Simulation summary

r²SCAN+rVV10 gives La₂SnO₄ (space group C2/c) a density of 6.17 g/cm³, an energy above competing phases of 49 meV/atom and a cohesive energy of 6.42 eV/atom.